formula  space group  system  theory  remark  result
triclinic Ge6Si  P1  Al substituting for Ge (site 1 of 12), 1 in 24  PBEsol  doubtful  substitutional energy 0.44 eV
monoclinic ordered ZnSe0.5Te0.5  P2  -  PBEsol  -  V/N 22.6 Å^3/atom
Cs2SnI6  Fm-3m  neutral Ne interstitial, 36-atom cell, from the pure elements  MACE-MPA-0 (machine-learned potential)  -  formation enthalpy 0.07 eV
tetragonal TiNiCuZn  P4mm  (110) face, 4.3 Å film  r²SCAN+rVV10  -  DOS within ~0.2 eV of E_F 0.902 states/eV per atom